{"formula": "ZrAuF₆", "sg": "P1̄, #2", "xc": "HSE06+D3(BJ)", "volume [Å3/atom]": 15.6}
{"formula": "A15 Mo3Sn", "sg": "Pm-3n", "xc": "TM", "volume [Å3/atom]": 16.4}
{"formula": "RbIrS₂", "sg": "R3m, #160", "xc": "GGA-PBEsol", "volume [Å3/atom]": 20.7}
{"formula": "LaAu4In2", "sg": "I4/mmm", "xc": "r²SCAN+SOC", "volume [Å3/atom]": 21.0}
{"formula": "NiN", "sg": "F-43m", "xc": "GGA-PBEsol", "volume [Å3/atom]": 9.7}
{"formula": "HfZrMoAu", "sg": "F4̄3m, #216", "xc": "GGA-PBEsol", "volume [Å3/atom]": 18.3}
{"formula": "HfAl₅", "sg": "Cmmm, #65", "xc": "PET-MAD-S 1.6 (machine-learned potential)", "volume [Å3/atom]": 16.7}
{"formula": "ordered Ca₀.₂Sr₀.₈", "sg": "R3̄m, #166", "xc": "GGA-PBEsol", "volume [Å3/atom]": 48.7}
{"formula": "Al₄N₃As", "sg": "Pmm2, #25", "xc": "PET-OMat-S (machine-learned potential)", "volume [Å3/atom]": 12.9}
{"formula": "Nb5Pd", "sg": "Cmmm", "xc": "r2SCAN meta-GGA", "volume [Å3/atom]": 17.4}
{"formula": "Ca₂IrZn₆", "sg": "P3̄m1, #164", "xc": "HSE06 hybrid DFT", "volume [Å3/atom]": 18.4}
{"formula": "ZnIn", "sg": "P6₃/mmc, #194", "xc": "PET-OMAD-S (machine-learned potential)", "volume [Å3/atom]": 20.8}